Simulation summary

Crystal & Case & Method & Zero-point correction to the adsorption energy before reaction [eV] & Zero-point correction to the reaction energy (from the separated reactants to the product) [eV] \\
\hline
bare bixbyite Y$_{2}$O$_{3}$(111) surface & ligand transfer O* + SO2Cl2 → O-SO2Cl* + Cl*, which hands Cl to a top Y atom (originally bonded to 5 O), 1.94 nm² cell & r2SCAN+rVV10 & 0.04 & 0.06 \\